crystal & case & method & result \\
\hline
H-saturated Si(100)-2×1 (two H per dimer, one on each Si) & band of the bend of SiH bonded to three Si (8 modes per cell) at the reacting site before the step Si-H* + Mo(NtBu)2(NMe2)2 → Si-Mo(NtBu)2(NMe2)* + HNMe2, 1.2 nm² cell & r2SCAN+rVV10 & intensity-weighted average harmonic wavenumber 620 cm^-1; ν̃_harm with H replaced by ²H 458 cm^-1 \\
wurtzite gallium nitride & pair made of iron replacing gallium and magnesium replacing gallium, charge 0, spin 2, about Cs symmetry, nucleus: Ga with 4 N at 1.94 to 1.97 Å, 3.2 Å from the atom with the most spin, mean of 2 alike & r2SCAN on HSE06 geometries & e²qQ/h for ⁶⁹Ga 7.67 MHz; spin-up minus spin-down electron count in the atom's Voronoi cell 0.010 electrons \\